DFT results

monoclinic HfO2 (P21/c, #14), Ir interstitial, total magnetic moment 0 μB for q = +3 and 1 μB for q = +2 by DD-r²SCAN => mass-weighted structural difference ΔQ = (Σ mi ΔR_i²)^½ between charge states +3 and +2 4.40 amu^½ Å, max. atomic displacement, +3/+2 0.52 Å